Calculated properties

Within r2SCAN+rVV10, Mo2TiS5Se in Cm is found to have a Mo-site bond length averaged over the 6 nearest neighbours of 2.456 Å.
Within r2SCAN+rVV10, MoSn2Se6 in C2/m is found to have a Mo-site bond length averaged over the 6 nearest neighbours of 2.602 Å.
Within r2SCAN+rVV10, MoSnS2Se2 in Pm is found to have a Mo-site bond length averaged over the 6 nearest neighbours of 2.500 Å.
MoP4 in C2/m was studied in DFT-r2SCAN, where its Mo-site bond length averaged over the 6 nearest neighbours equals 2.430 Å.